First-principles data

| crystal | symmetry | system | method | shortest Zn–O bond length, q = +1 [Å] | Δr(Zn) from the lattice site, q = +1 [Å] | shortest Zn–O bond length, q = -1 [Å] | Δr(Zn) from the lattice site, q = -1 [Å] |
|---|---|---|---|---|---|---|---|
| MgAl2O4 spinel | Fd-3m | Zn on Al's site | DD-RSH-CAM | 1.94 | 0.27 | 2.07 | 0.00 |